DFT results

- LiFeP [#129]: DFT (r2SCAN) density ρ 3.71 g/cc, decomposition energy ΔEd (compound minus competing phases) -38 meV per atom, atomization energy per atom 3.81 eV per atom, D(EF) 0.11 per eV per atom
- Cs₂ZnAlAs₂I [#119]: DFT (r2SCAN) K0 27 GPa
- FeCo₃Si₈ [#221]: DFT (r2SCAN) red-green coordinate a* minus yellow-blue coordinate b* 17
- Ba4Mn2O7 [Cmce]: DFT (r2SCAN) calculated minimum vertical gap between the valence and conduction bands 2.00 eV, calculated band-gap energy (incl. SOC) 1.95 eV